Calculations on trigonal Tb2CBrCl (space group P3m1, #156) with r²SCAN+rVV10 shifted to the HSE06 gap yield a zero-frequency electronic refractive index of 2.65, an optical dielectric constant of 7.04, a n at 589 nm of 2.38, a long-wavelength birefringence of 0.384, a birefringence (λ = 589 nm) of 0.261 and a photon energy at which the direct absorption coefficient reaches 1 μm⁻¹ of 1.48 eV.